Computed values

formula	symmetry	functional	result
NiCr	#123	DFT (r2SCAN)	average QTAIM atomic volume of Cr 10.6 Å3; average QTAIM atomic volume of Ni 12.7 Å3
Pt$_{3}$Sb	#139	DFT (r2SCAN)	average QTAIM atomic volume of Pt 17.3 Å3; average QTAIM atomic volume of Sb 15.4 Å3
Tl2PoBr6	P21/c	r2SCAN+rVV10	average QTAIM atomic volume of Tl 31.9 Å3; average QTAIM atomic volume of Po 20.5 Å3; average QTAIM atomic volume of Br 36.3 Å3
MnLa$_{3}$Si$_{2}$	#62	DFT (r2SCAN)	average QTAIM atomic volume of La 26.3 Å3; average QTAIM atomic volume of Mn 19.5 Å3; average QTAIM atomic volume of Si 32.1 Å3
Ti$_{2}$CrAg$_{2}$S$_{6}$	#12	DFT (r2SCAN)	average QTAIM atomic volume of Ag 20.2 Å3; average QTAIM atomic volume of Cr 9.5 Å3; average QTAIM atomic volume of Ti 9.2 Å3; average QTAIM atomic volume of S 23.9 Å3
In$_{2}$Rh$_{3}$La$_{5}$	#199	DFT (r2SCAN)	average QTAIM atomic volume of La 25.1 Å3; average QTAIM atomic volume of Rh 28.2 Å3; average QTAIM atomic volume of In 28.1 Å3
MgRuO4	Pnc2	DFT (r2SCAN)	average QTAIM atomic volume of Mg 4.6 Å3; average QTAIM atomic volume of Ru 9.3 Å3; average QTAIM atomic volume of O 12.3 Å3
stannite SnZnAg$_{2}$Te$_{4}$	-	r2SCAN+rVV10	average QTAIM atomic volume of Ag 25.0 Å3; average QTAIM atomic volume of Zn 17.5 Å3; average QTAIM atomic volume of Sn 26.5 Å3; average QTAIM atomic volume of Te 39.7 Å3
MgMnGa	P21/m	DFT (r2SCAN)	average QTAIM atomic volume of Mg 6.9 Å3; average QTAIM atomic volume of Mn 15.6 Å3; average QTAIM atomic volume of Ga 29.0 Å3
Ru$_{3}$HfSc$_{2}$Ge$_{3}$	#38	DFT (r2SCAN)	average QTAIM atomic volume of Sc 10.3 Å3; average QTAIM atomic volume of Hf 13.3 Å3; average QTAIM atomic volume of Ru 19.4 Å3; average QTAIM atomic volume of Ge 17.7 Å3
YHf2Ir3	P4/mmm	DFT (r2SCAN)	average QTAIM atomic volume of Y 14.6 Å3; average QTAIM atomic volume of Hf 11.9 Å3; average QTAIM atomic volume of Ir 23.9 Å3
ErPt	Pnma	DFT (r2SCAN)	average QTAIM atomic volume of Er 15.4 Å3; average QTAIM atomic volume of Pt 27.0 Å3